r2SCAN+SOC run on Al3Ru6TaZr2 (Cmmm, #65) finished: electronic density of states near the Fermi level (within about 0.4 eV) = 0.410 states/eV per atom
HSE06 run on NiAs-type CoS (P63/mmc) finished: electronic density of states near the Fermi level (within about 0.4 eV) = 0.328 states/eV per atom, frequency of the highest optical mode at Γ in the computed cell = 400.0 1/cm
PBEsol run on Sn2Si2Ge (R3m, #160) finished: electronic density of states near the Fermi level (within about 0.4 eV) = 0.085 states/eV per atom, frequency of the highest optical mode at Γ in the computed cell = 394.1 1/cm, Sn2Si3–Sn2Ge3 mixing energy (R3m endmembers as reference) = 10.47 meV/atom
r2SCAN+SOC run on Mo2MgO4 (Fd-3m, #227) finished: electronic density of states near the Fermi level (within about 0.4 eV) = 0.475 states/eV per atom
optB86b-vdW run on Mo3W2 (Fmmm, #69) finished: electronic density of states near the Fermi level (within about 0.4 eV) = 0.580 states/eV per atom
r2SCAN+rVV10 run on Zr4Te7Se (P3m1, #156) finished: electronic density of states near the Fermi level (within about 0.4 eV) = 0.232 states/eV per atom
r2SCAN+D3(BJ) run on Cd3Zn3O2Te4 (Cm) finished: electronic density of states near the Fermi level (within about 0.4 eV) = 0.144 states/eV per atom
LDA run on BiNi4In4Sb3 (P-43m, #215) finished: electronic density of states near the Fermi level (within about 0.4 eV) = 0.440 states/eV per atom
PBEsol run on PbAl2Co2Si (Imma, #74), with the lattice vectors of Co2Al2SiGe finished: electronic density of states near the Fermi level (within about 0.4 eV) = 0.490 states/eV per atom
BEEF-vdW run on PtRu (P4/mmm, #123) finished: electronic density of states near the Fermi level (within about 0.4 eV) = 1.451 states/eV per atom
r2SCAN run on Ru2CuAl9 (P-3m1) finished: electronic density of states near the Fermi level (within about 0.4 eV) = 0.318 states/eV per atom
HSE06 run on CuY (Pm-3m, #221) finished: electronic density of states near the Fermi level (within about 0.4 eV) = 0.501 states/eV per atom